Simulation summary

## monoclinic Mn2V4O13 [C2/m]
r²SCAN+U results
formation energy: -2.21 eV per atom

## K2Ba(O2)2 [Ibam]
DFT (r2SCAN) results
volume: 18.1 Å³ per atom

## Tl2PbTe2 [R-3m]
r²SCAN+rVV10 results
shear modulus: 17 GPa
Young's modulus: 43 GPa

## orthorhombic PbN2S2 [P2_12_12_1]
hybrid DFT (HSE06) results
calculated least direct gap: 1.82 eV

## AgSbS2 [C2]
r²SCAN+rVV10 results
density: 5.44 g/cm³
energy above competing phases: 48 meV/atom
cohesive energy: 3.24 eV/atom
experimental value: AgSbS2 (miargyrite, C2/c): density = 5.29 g/cm³ (X-ray density from unit cell)

## Cs2AgInCl6 double perovskite [Fm-3m]
DFT (r2SCAN) results
density: 4.00 g/cm³
energy above competing phases: -17 meV/atom
cohesive energy: 3.13 eV/atom

## monoclinic BiAsPoS2 [P2_1/c]
DFT (r2SCAN) results
volume: 29.5 Å³ per atom

## orthorhombic TaIrSi [Pnma]
DFT-PBE results
density: 14.88 g/cm³
cohesive energy: 7.49 eV/atom
states at Fermi level: 0.20 per eV per atom

## tetragonal TlAsO3 [P-42_1c], treated as non-magnetic
r²SCAN+rVV10 results
formation energy: -1.25 eV per atom

## triclinic CuNiGa4S8 [P1]
DFT (r2SCAN) results
formation energy: -0.66 eV per atom

## orthorhombic CsLu3O5 [Pmmm]
r²SCAN+rVV10 results
density: 8.27 g/cm³
energy above competing phases: 72 meV/atom
cohesive energy: 6.61 eV/atom

## rhombohedral Gd8O5N4H2 [R-3m]
DFT (r2SCAN) results
volume: 14.6 Å³ per atom

## cubic Ag4WO4 [F-43m]
TASK results
calculated excess of the least direct gap over the band gap in TASK: 0.14 eV

## U2NiC2 [I4/mmm], no spin
DFT (r2SCAN) results
density: 13.27 g/cm³
cohesive energy: 6.36 eV/atom
states at Fermi level: 1.464 per eV per atom

## orthorhombic lead monoxide
r²SCAN+rVV10 results
calculated band gap of a free layer: 3.15 eV

## rhombohedral CaGa2As2 [R-3m]
r²SCAN+rVV10 results
density: 4.83 g/cm³
energy above competing phases: -22 meV/atom
cohesive energy: 3.65 eV/atom
experimental value: CaGa2As2 (trigonal): density = 4.793 g/cm³ (200 K, calculated from X-ray cell)